Calculated properties

compound, symmetry, case, theory, calculated smallest direct gap [eV]
MgHfN2, I41/amd, -, DD-r²SCANH, 2.030
LiBiTe2, R-3m, -, DD-RSH-CAM, 1.503
rhombohedral Cd3Mg2SSe4, R3m, under biaxial strain of -1.5% in the (0001) plane, r²SCAN0, 2.941
AlBN2, Cm, +0.75% biaxial strain in the (001) plane, HSE06, 4.795
monoclinic Au2Sr4AsP, P2/m, -, HSE06, 0.853
InAl2P3, Imm2, +1.2% biaxial strain in the (001) plane, HSE06, 2.379
orthorhombic Al4InP5, Imm2, -, r2SCAN, 1.741
orthorhombic Al2PNbO8, Cmmm, -, PBEsol, 1.043